## gaseous furan⁺, doublet, cation of: furan
ωB97X-D3(BJ) results
minimum Hirshfeld group charge q(CH): 0.15 e
highest sum of Hirshfeld atomic charges within one CH group: 0.35 e
q_Hirshfeld(O): -0.01 e
lowest net spin N_α − N_β on one CH group (Hirshfeld partitioning): 0.1
highest CH group spin population (Hirshfeld): 0.40
net Hirshfeld spin population at the O site: 0.02